Simulation summary

crystal	symmetry	system	method	remark	result
an adatom of Se on free-standing monolayer 1T-PtSe2	-	-	HSE06 hybrid DFT	such sites, shapes and spins missed their lab check	net spin moment (charge +1) 1 μB; net spin moment (charge 0) 0.0 μB; net spin moment (charge -1) 1 μB
Ca-substituted perovskite SrZrO₃ (2 Ca on Sr sites per 8 formula units)	-	one quasi-random cell, stress-free, space group P21/m, pseudocubic axes a ≤ b ≤ c, single domain at 0 K and fixed strain	GGA-PBEsol	the same calculation in r2SCAN+rVV10 missed its lab check	mean static permittivity 38.1; static permittivity along a 43.3; static permittivity along b 38.8; static permittivity along c 32.2
CHC adsorbed on Si/Ti-terminated Ti5Si3(0001)	-	-	rev-vdW-DF2	the program warned about an electronic state	shortest bond from adsorbate C to surface Ti 1.96 Å; shortest bond from adsorbate C to surface Si 1.97 Å; C-C bond length within the adsorbate 1.41 Å; C-H bond length within the adsorbate 1.10 Å
Si–N bond rupture upon H₃PO₄ attack on the silicon nitride model compound Si(NH₂)₂F-NHSiH₃ in aqueous media	-	no further explicit waters, etchant at 1 mol/L, an alternative to the lowest path found, associative path	ωB97M-V/C-PCM//B3LYP-D4	this method missed its lab check; ωB97M-V's Si-N barriers are far below those from measured etch rates	Gibbs energy barrier at 25 °C (largest rise from the reactants or any minimum reached first) 56.8 kJ/mol
dissociation of adsorbed SiH₄ into adsorbed SiH₃ and H on Mo(111)	-	-	RPBE//rev-vdW-DF2	not checked against measurements	reaction energy (each species adsorbed separately) -1.68 eV
gaseous ScCl2Br⁺	-	doublet, cation of: bromodichloroscandium	ωB97X-D3(BJ)	-	Hirshfeld charge on the Sc atom 0.89 e; least positive Hirshfeld charge on one Cl atom -0.09 e; most positive Hirshfeld charge on one Cl atom 0.00 e; Hirshfeld charge on the Br atom 0.20 e; Hirshfeld spin population on the Sc atom 0.00; lowest Hirshfeld spin population on one Cl atom 0.00
wurtzite CoO(0001) with 5.7 bridging OH per nm² (a model of cobalt's native oxide) versus methylated amorphous SiO2 (a model of SiOCH), with 2.8 Si-CH3 and 1.4 OH per nm²	-	initial uptake of bis(ethylcyclopentadienyl)ruthenium after the inhibitor aniline (100 Pa; a full layer wherever it stays), precursor at 10 Pa	transition-state theory on optB88-vdW//r2SCAN+rVV10 (no better than guessing on published processes)	r2SCAN+rVV10 missed its lab check on sticking probabilities; first steps on ideal surfaces, not a film's selectivity; one patch of a glass that a learned potential made; the limits are for a further step that takes 1 s or no time; the slab may have a lower form; this approach missed its lab check on selectivity; this method nearly closes the oxide's gap; uptake on SiOCH is rough; uptake on oxidised Co is rough	lower limit of log10 of the uptake rate on oxidised Co over that on SiOCH (150 °C) -5.7; upper limit of log10 of the uptake rate on oxidised Co over that on SiOCH (150 °C) 4.3
α-cristobalite SiO₂(101) slab terminated by 2.4 Me3SiO and 2.4 OH groups per nm² of surface	-	surface Si atom (bonded to O and 2 C, and to O of the adsorbate; 1.3 Å below the adsorbate-free surface's top heavy atom) beside reacted hexafluoroacetylacetone (enol) (turned into C6H5F6O2 (with CH3 from the slab, on Si)), coverage 0.61 per nm²	r2SCAN ΔSCF on r2SCAN+rVV10 geometries	its lab check passed, but had no case like this; one of several forms of this termination; other products may be lower	core-level Si 2p3/2 binding energy (from the vacuum level of the adsorbate-free surface, calibrated to one measured line) 106.60 eV; core-level Si 2p3/2 binding-energy shift (relative to the substrate's own line) -1.24 eV; initial-state part of the Si 2p3/2 shift (relative to the substrate's own line) -0.98 eV; final-state (screening) part of the Si 2p3/2 shift (relative to the substrate's own line) -0.26 eV
GaAs	F4̄3m	Sc on Ga's site at the extrinsic stacking fault on (111), charge 0	r2SCAN (VASP)	-	Bader charge of Sc (on the site nearest the fault plane) 1.6 e; shortest Sc-As distance (on the site nearest the fault plane) 2.595 Å; displacement of Sc off its site (on the site nearest the fault plane) 0.07 Å; Bader charge of Sc (far from the fault) 1.6 e; shortest Sc-As distance (far from the fault) 2.593 Å; displacement of Sc off its site (far from the fault) 0.00 Å
C-type Dy₂O₃	-	interstitial Zn	r2SCAN meta-GGA	-	Bader charge of the Zn atom (defect charge +2) 1.15 e; Bader charge of the Zn atom (defect charge 0) 0.14 e; Bader charge of the Zn atom (defect charge -1) -0.35 e; Bader charge of the Zn atom (defect charge -2) -0.69 e
reaction TiF4* + Si* → TiF3* + SiF* on Si-terminated C54-TiSi2(111)	-	-	harmonic transition-state theory on optB88-vdW//rev-vdW-DF2	the same calculation in rev-vdW-DF2 missed its lab check on barriers; the saddle is only one stage's, and another may be higher; DFT didn't follow the whole path	log10 of the backward rate constant in s⁻¹ (300 °C, per site at unit coverages) 7.3
a 2-atom Ir cluster on Si0.5Ge0.5(100)-(2×1), with one H on each dimer atom	-	lowest form found, including any reaction with the surface	rev-vdW-DF2	the same calculation in r2SCAN+rVV10 missed its lab check; it reacts with the surface, and a lower structure may well be missing	binding energy per atom against isolated adatoms (positive if bound) 0.89 eV; energy per atom relative to the bulk metal 1.02 eV; binding energy per atom against free atoms (positive if bound) 6.69 eV
the aqueous equilibrium [Ni(H2O)6]²⁺ + C2H4NO2⁻ ⇌ [Ni(C2H4NO2)(H2O)4]⁺ + 2 H2O	-	ligand, in any protonation state: acetohydroxamate	PBE0-D3(BJ)/SMD//B3LYP-D4 with 12 explicit outer waters	the same calculation in ωB97M-V/SMD missed its lab check; the method's mean absolute error on like measurements is 2.2 log units	log10 of the binding constant at 25 °C 10.0
MgO	Fm-3m	N migration by the interstitial mechanism, path: the lowest for long-range travel, charge +1	GGA-PBEsol	not checked against measurements	migration barrier 2.21 eV; migration volume (positive if pressure raises the barrier) 0.0 Å³
slab model of the monoclinic HfO₂ (011) surface (P21/c, free-standing, 8 cation layers)	-	in-plane lattice relaxed, with areas as cut, bare	one-shot HSE06 on r2SCAN+rVV10 orbitals and geometries	not checked against measurements; the k-mesh can miss a band edge	ionisation energy (mean of both faces) 7.16 eV; electron affinity (mean of both faces) 1.62 eV; theoretical band gap (counting any surface states) 5.53 eV
CHCHCH* → C₂H₂* + CH* reaction on silicon-terminated MnP-type RhSi(011) (axes b < a < c)	-	-	harmonic transition-state theory on r2SCAN+rVV10//rev-vdW-DF2	the same calculation in rev-vdW-DF2 missed its lab check on barriers	log10 of the forward rate constant in s⁻¹ (200 °C) -10.0; log10 of the forward rate constant in s⁻¹ (300 °C) -6.0; log10 of the forward rate constant in s⁻¹ (400 °C) -3.2; log10 of the backward rate constant in s⁻¹ (300 °C, per site at unit coverages) 3.9
an isolated pair of neutral Zr and In atoms	-	lowest electronic state found, relative to the separate atoms	scalar-relativistic r2SCAN	not checked against measurements	interaction energy (0.7 Å apart) 974.6 eV; interaction energy (0.8 Å apart) 579.0 eV; interaction energy (0.9 Å apart) 353.7 eV; interaction energy (1 Å apart) 224.8 eV
solid Ga(CH6N2)(Me)3 (CH6N2 has SMILES CNN)	-	molecular crystal, space group P21/c, 4 formula units per primitive cell	rev-vdW-DF2	-	density 1.346 g/cm³; lattice constant along the unique axis 7.080 Å; lowest optical phonon wavenumber at Γ 21 cm-1
isolated neutral V–Cu atom pair	-	lowest electronic state found, classical scattering by the repulsive part of the potential, by centre-of-mass energy	scalar-relativistic LDA	not checked against measurements	momentum-transfer cross section (at 100 eV) 3.15 Å²; momentum-transfer cross section (at 300 eV) 1.94 Å²; momentum-transfer cross section (at 1000 eV) 1.03 Å²; momentum-transfer cross section (at 3000 eV) 0.541 Å²
indium gallium oxide (amorphous, 1 In per 1 Ga)	-	Ga atom (bonded to 4 O at 1.85 to 1.88 Å), defect-free, quenched sample 3	r2SCAN meta-GGA	such values missed their lab check; a learned potential made the glass	quadrupole coupling C_Q of ⁷¹Ga 11.3 MHz; field-gradient asymmetry η 0.84
loss of Br⁻ from CF₂Br₂ on gas-phase electron attachment to leave neutral CF₂Br	-	-	B2GP-PLYP-D3(BJ)//ωB97X-D3(BJ)	not checked against measurements	thermochemical threshold energy at 0 K -0.59 eV
OsSi	Pm-3m	-	TASK	not checked against measurements	product ρλ of resistivity and mean free path (constant mean free path) 18.3 ×10⁻¹⁶ Ω m²
isolated Li adatom on an unsupported InSe monolayer	-	-	HSE06 hybrid DFT	depends on the cell's size; not checked against measurements	formation energy when neutral (from bcc Li) -0.14 eV
Si	-	defect pair of interstitial O and substitutional N, charge +1, Cs symmetry, local vibrational mode: the 3rd highest of 3	r2SCAN meta-GGA	-	isotope shift of the harmonic wavenumber (¹⁵N in place of ¹⁴N at the defect's N) -12.6 cm-1
gaseous RuH	-	name: ruthenium monohydride	ωB97M-V//ωB97X-D3(BJ)	not a one-electron transition, so may not be a spectrum's first strong band	Ru 4d share of the orbital emptied by vertical ionization 100 %; root-mean-square radius of the orbital emptied by vertical ionization 1.0 Å
beta-Ga2O3	C2/m	vacancy of O, on the O site with 3 Ga neighbours at a mean 1.87 Å, net spin 1 μB at charge +1 and 0 μB at charge 0, in a metastable form at charge +1	DD-r2SCAN	one charge is never the lowest (negative U); such barriers missed their lab check, and real ones can be far lower	Marcus capture barrier (electron capture at charge +1) 0.30 eV
InGaZnO4	P2/m	interstitial Ga, with its cations ordered, net spin 1 μB at charge +2 and 0 μB at charge +1, in a metastable form at charge +2	DD-r2SCAN	one charge is never the lowest (negative U); the same atoms are lower as another defect; such values missed their lab check	relaxation energy (charge +2, from the geometry of charge +1) 0.97 eV; Huang Rhys factor (charge +2, from the geometry of charge +1) 19; effective phonon energy (charge +2, along the +2/+1 configuration coordinate) 46 meV; relaxation energy (charge +1, from the geometry of charge +2) 0.76 eV; Huang Rhys factor (charge +1, from the geometry of charge +2) 15; effective phonon energy (charge +1, along the +2/+1 configuration coordinate) 43 meV
monoclinic ZrO₂	P2₁/c	migration of the N interstitial, path: the lowest for long-range travel within one plane, charge +3	r2SCAN meta-GGA	not checked against measurements	migration barrier 1.93 eV; migration volume (positive if pressure raises the barrier) 4.8 Å³; slope of the migration barrier with tensile biaxial strain in the (001) plane -83 meV/%; slope of the migration barrier with tensile strain under uniaxial stress along [100] -21 meV/%
gas-phase dissociation GaMe2F → GaMeF + CH3	-	-	ωB97M-V//ωB97X-D3(BJ)	not checked against measurements	bond dissociation energy at 0 K 3.21 eV
cubic diamond (C)	-	interstitial N, charge +1	r2SCAN meta-GGA	such values missed their lab check	initial-state C 1s binding-energy shift from the perfect crystal (one atom 1.3 Å from the defect's centre) 2.33 eV; initial-state C 1s binding-energy shift from the perfect crystal (mean over 2 atoms 1.4 Å from the defect's centre) 1.77 eV; initial-state C 1s binding-energy shift from the perfect crystal (mean over 2 atoms 2.2 Å from the defect's centre, the 3rd highest in value of 3 sorts there) 0.54 eV; initial-state C 1s binding-energy shift from the perfect crystal (mean over 2 atoms 2.2 Å from the defect's centre, the 2nd highest in value of 3 sorts there) 0.68 eV; initial-state C 1s binding-energy shift from the perfect crystal (mean over 2 atoms 2.2 Å from the defect's centre, the highest in value of 3 sorts there) 1.02 eV; initial-state C 1s binding-energy shift from the perfect crystal (mean over 2 atoms 2.4 Å from the defect's centre) 0.64 eV
unsupported (112̄0) slab of corundum-type α-Al₂O₃ (space group R3̄c) containing 6 cation layers	-	indexed on a 4.8 × 4.8 × 13.0 Å cell, with 4 H2O taken up on each face per 36 Å² cell	r2SCAN+rVV10	the same calculation in HSE06 missed its lab check; some molecules are loosely bound and turn easily; sensitive to the arrangement of H; the k-mesh can miss a band edge	ionisation energy (from the bulk band edge, face with the higher vacuum level) 6.84 eV; ionisation energy (from the bulk band edge, face with the lower vacuum level) 6.32 eV
β-Si3N4(0001) with 6.0 OH and 6.0 NH per nm²	-	reaction O-H* + Hf(NEtMe)4 → O-Hf(NEtMe)3* + HNEtMe (Hf(NEtMe)4 = tetrakis(ethylmethylamido)hafnium), 1.50 nm² cell	optB88-vdW//r2SCAN+rVV10	not checked against measurements; the slab has a lower form	reaction energy (from the separated reactants to the adsorbed products) -1.96 eV; reaction energy (from the separated reactants to the separated products) -1.75 eV; desorption energy of the gaseous product 0.21 eV